Simulation summary

Formula; Symmetry; Method; Result
PbKRbO₃; No. 15; r2SCAN; E_f -1.37 eV per atom
CuPtNi; No. 129; r2SCAN; "resistivity–mean free path product along the worst axis 11.9 ×10⁻¹⁶ Ω m²; transport spin polarization P_t 44 %"
La₄CaTe₅; No. 87; r2SCAN+rVV10; "unscreened Drude plasma energy 3.87 eV; smallest eigenvalue of the unscreened plasma frequency tensor 3.60 eV; lowest plasmon energy ħω_pl 10.19 eV; opaque-surface solar absorptance α_sol 57 %; VLT (10 nm film) 76 %; width of the hyperbolic frequency range 0.00 eV"
InMgCaBa; No. 216; r2SCAN; "Re(ε) at 633 nm -5.0; optical dielectric constant (imaginary part, 633 nm) 18"
Li2CdUS4; P2/m; r2SCAN; "EFG V_zz (Cd) 2.65 ×10²¹ V/m²; η_Q(Cd) 0.42"
Ga₄ZnSc; No. 71; r2SCAN; "CIE 1976 lightness 86; colour parameter a* -1; CIELAB b* (+ yellow, − blue) -2; chroma C* 3"
RuZnLa₂O₆; No. 148; r2SCAN; "m(Ru) 1.15 μ_B; m(O) 0.07 μ_B"
manganochromite (Cr₂MnO₄); -; r2SCAN+U; "depth of the opposite-spin VBM below the overall VBM 0.09 eV; CBM offset between the two spin channels 0.11 eV"
Bi₅SnLa₂; No. 65; r2SCAN+rVV10; "imaginary part of the interband dielectric function at 3 eV 15; imaginary part of the interband dielectric function at 5 eV 6.3"
VLiNa₂Cl₆; No. 146; r2SCAN+U; "minimum vanadium–chlorine bond distance d_min 2.39 Å; minimum lithium–chlorine bond distance d_min 2.49 Å; minimum sodium–chlorine bond distance d_min 2.74 Å"
Pd₄P; No. 88; r2SCAN; elastic modulus c16 17.7 GPa
CrCaP₂O₇; No. 2; r2SCAN+U shifted to the HSE06 gap; "lowest photon energy with direct absorption coefficient α_dir ≥ 1 μm⁻¹ 4.60 eV; calculated onset–gap separation (E_onset − E_gap) 0.12 eV; lowest photon energy with direct absorption coefficient α_dir ≥ 10 μm⁻¹ 7.07 eV; direct absorption coefficient at 589 nm 0.00 per μm; photovoltaic efficiency limit of a 0.5 μm film from direct optical transitions 0.0 %"